At the r2SCAN+rVV10 level, CuScO2 (11-20) [P6_3/mmc] grown on BaSb2O6 (10-12) [P-31m] shows a work of separation (WoS) of 1.46 J/m², a shortest distance across the interface of 1.94 Å and an interfacial dipole energy of -0.34 eV. According to r2SCAN+rVV10, La2O3 (0001) [P-3m1] grown on Mo (111) [Im-3m] (remark: this method missed its lab check) has a static dielectric constant ε⊥ of the film perpendicular to its plane of 25.1. At the r2SCAN+rVV10 level, the Cu (001)–SnO2 (101) (rutile type) interface (remark: this method failed a lab check: a work of adhesion's change between two substrates) shows an interfacial cleavage energy of 1.90 J/m², a W_adh (upper limit 2 × metal surface energy) of 1.90 J/m² and a contact angle (CA) of 93 degrees. At the r2SCAN meta-GGA level, C in Mo at 500 K shows a ΔG_seg at grain boundaries of -2.247 eV, a most negative segregation energy of -2.839 eV and a volume misfit of the solute atom of 8.510 Å^3. At the r2SCAN+rVV10 level, NbB2 (10-11) [P6/mmm] grown on ZnTe (110) [F-43m] (remark: this method failed a lab check: work of separation) shows a work of separation (WoS) of 0.95 J/m². At the r2SCAN meta-GGA level, Gd on 3C-SiC(001) shows a γ_int of 0.81 J/m². At the r2SCAN+rVV10 level, Pm-3m NbO(110) on I41/amd TiO2(101) shows a shortest distance across the interface of 1.95 Å and an interfacial dipole energy of -2.49 eV. At the r2SCAN+rVV10 with HSE06 band edges level, the Bi (0001)–Si3N4 (10−10) (β-silicon nitride structure) interface shows an n-type SBH of 2.92 eV. At the r2SCAN meta-GGA level, a PtAl2/ZnSe (001) Schottky contact shows a γ_int of 0.89 J/m². According to r2SCAN+rVV10, the Fe (110)–TaSi2 (10−11) (C40 type) interface (remark: this method failed its lab check) has an interfacial cleavage energy of 3.76 J/m², a W_adh (upper limit 2 × metal surface energy) of 3.76 J/m² and a contact angle (CA) of 71 degrees. According to r2SCAN meta-GGA, a Sn3Pt gate on amorphous HfSiO4 (remark: a learned potential made the glass; this method failed a lab check: effective work function on HfO₂) has a WF_eff of 4.599 eV. According to r2SCAN+rVV10, Cu2GeS3 (010) [Cc] grown on SiC2N4 (110) [Pn-3m] has a work of separation (WoS) of 0.69 J/m², a shortest distance across the interface of 1.87 Å and an interfacial dipole energy of -1.08 eV. According to r2SCAN with HSE06 band edges, a Ta3Sb/6H-SiC (0001) Schottky contact (remark: this method failed its lab check) has an n-type SBH of 0.64 eV and a p-type SBH of 2.27 eV. At the r2SCAN+rVV10 level, ML SnS2/Ag (100) shows an unrelaxed work of adhesion of 0.991 J/m², a monolayer–substrate separation of 2.315 Å, a contact work function of 4.323 eV and a vacuum level with the sheet relative to that without it of 0.752 eV. At the r2SCAN+rVV10 level, MoO2 (100) [P4_2/mnm] grown on Rh (110) [Fm-3m] shows a work of separation (WoS) of 2.07 J/m², a shortest distance across the interface of 1.95 Å and a contact potential difference (CPD) of 1.80 eV. At the r2SCAN meta-GGA level, PdSb2 on AlP(001) shows a γ_int of 0.98 J/m². According to dielectric-dependent PBE0, amorphous Ga2O3 on In2AsP (remark: a learned potential made the glass; this method failed its lab check) has a calculated band gap of the dielectric of 4.686 eV. At the r2SCAN+rVV10 level, AgAlSe2 (103) [I-42d] on AgGaS2 (103) [I-42d], coincidence cell 2 (remark: not checked against measurements) shows a barrier height for holes going from AgAlSe2 to AgGaS2 of 0.15 eV and a barrier height for electrons going from AgGaS2 to AgAlSe2 of 0.35 eV. At the r2SCAN+rVV10 with HSE06 band edges level, P-3m1 SnSe2(0001) on Ibam Ba2ZnSb2(110) shows a barrier height for holes going from SnSe2 to Ba2ZnSb2 of -1.04 eV and a barrier height for electrons going from Ba2ZnSb2 to SnSe2 of -0.38 eV. At the r2SCAN+rVV10 with HSE06 band edges level, monolayer HfSe2 on NiSi2(110) (remark: this method failed a lab check: a barrier's change between two contacts, against spectra) shows an n-type SBH of 0.295 eV and a p-type SBH of 0.841 eV. According to r2SCAN+rVV10, BaPd (010) [Cmcm] grown on KN3 (112) [I4/mcm] (remark: this method failed a lab check: work of separation) has a work of separation (WoS) of 0.33 J/m². At the r2SCAN+rVV10 level, ScAl3N4 (010) [Cm] [wurtzite (11-20)] grown on CaGeN2 (100) [I-42d] shows a work of separation (WoS) of 1.93 J/m², a shortest distance across the interface of 1.86 Å and an interfacial dipole energy of -0.91 eV. According to r2SCAN+rVV10 with HSE06 band edges, a ScAs (100) [Fm-3m]/BaI2 (100) [Pnma] Schottky contact (remark: this method failed a lab check: a barrier's change between two metals on one substrate) has an n-type SBH of 1.63 eV and a p-type SBH of 2.27 eV. At the r2SCAN+rVV10 level, Ta2N (10-10) [P-31m] grown on AlN (11-20) [P6_3mc] (remark: this method failed a lab check: work of separation) shows a work of separation (WoS) of 3.77 J/m².